Simulation summary

Calculations on Sr2ZnInO5 in Cmc21 with r2SCAN yield a total magnetic moment per atom of 0.1 Bohr magnetons per atom.